formula; space group; case; theory; remark; result
Ga2BaGe2; #63; (100) face, 8.8 Å slab; GGA-PBEsol; -; work function 3.47 eV
NaKPH; #156; (11-20) face, 14.9 Å slab; r2SCAN+D3(BJ)-ATM; -; electron affinity 1.59 eV
IrCa4; #221; substitutional Au on the Ir site, sublattice concentration 1/8; vdW-DF2; -; density of states within about 0.4 eV of the Fermi level 0.687 states/eV per atom
In3Se2S2; R3m; N substituting for S (site 1 of 2), 1 in 8; MACE-MPA-0 (machine-learned potential); -; substitution energy 1.33 eV
Sn2V4Nb3; #164; (11-20) face, 6.7 Å slab; GGA-PBEsol; -; surface energy 2.17 J/m2
FeNaGe2O6; #15; (001) face, 10.5 Å slab; r²SCAN; not the ground state; surface energy 1.24 J/m2
AgAuZr6; #139; -; EAM (force field); -; lowest optical phonon at the zone centre (negative if imaginary) 71.85 cm⁻¹
NiPt; -; (001) film, about 8 Å thick, with Ru for the outermost Ni; DFT-LDA; doubtful; work function 5.77 eV
Ru2W; #141; -; GGA-PBEsol; -; "elastic constant C33 467.0 GPa; elastic constant C44 169.0 GPa; Poisson's ratio (Hill average) 0.312; longitudinal speed of sound in a polycrystal 5.902 km/s; transverse speed of sound in a polycrystal 3.085 km/s; elastic Debye temperature 424.8 K"
LiCoC4O4; P-43m; Ir substituting for Co, 1 in 4; GAM; -; "computed widest gap near the Fermi level 3.380 eV; computed gap between filled and empty levels 3.380 eV"
CuCo4Se8; #216; -; r2SCAN+rVV10; -; density of states within about 0.4 eV of the Fermi level 0.509 states/eV per atom
GaFeRuHf; #216; -; r²SCAN; -; "density of states within about 0.4 eV of the Fermi level 0.878 states/eV per atom; spin polarisation near the Fermi level -78.46 %; largest spin moment on one atom 1.363 μB"
Al5Ba5Si; #187; neutral vacancy on the Al sublattice (3-fold site), 44-atom supercell; r²SCAN; -; "mean outward shift of the defect site's first shell of neighbours -0.069 Å; largest shift of a host atom 0.349 Å"
Ga8Pt6Si; #148; neutral vacancy on the Ga sublattice (11-fold site), 30-atom supercell; r²SCAN; -; "mean outward shift of the defect site's first shell of neighbours -0.078 Å; largest shift of a host atom 0.275 Å"
Pd2Pt9Sb; #123; substitutional Ag on the Pd site, sublattice concentration 1/8; r²SCAN; -; density of states within about 0.4 eV of the Fermi level 1.108 states/eV per atom
Cd2Mg2S3Te; #160; substitutional I on the Te site, sublattice concentration 1/4; HSE; doubtful; substitution energy 0.91 eV
Y8PSe4S3; #166; neutral native Se interstitial, 32-atom supercell; r²SCAN; -; largest shift of a host atom 0.512 Å
Ca10N4Se3S; #1; -; r²SCAN; -; volume 21.5 Å³/atom
Al4Ga2P3As3; #8; substitutional Si on the P site (site 3 of 3), sublattice concentration 1/6; r2SCAN+D3(BJ)-ATM; doubtful; "net spin moment of the cell 0.000 μB; largest spin moment on one atom 0.000 μB"
ZnLa2Ca; #71; neutral antisite La on the Zn sublattice, 36-atom supercell; r²SCAN; -; density of states within about 0.4 eV of the Fermi level 1.002 states/eV per atom
Rh9Fe2Mn; #123; neutral vacancy on the Fe sublattice, 48 atoms per supercell, pure elements as reference; GGA-PBEsol; not the ground state; formation energy 2.19 eV
Al2Ga2In3P7; #160; -; HSE; -; "computed widest gap near the Fermi level 1.785 eV; computed gap between filled and empty levels 1.785 eV"
La8Ge5Sn; I-4; neutral Ge interstitial, 28-atom cell, from the pure elements; r²SCAN; -; formation energy 0.77 eV
Ag2CdGeSe3Te; Cm; (010) surface, 12.6 Å film; HSE; -; ionization potential 6.12 eV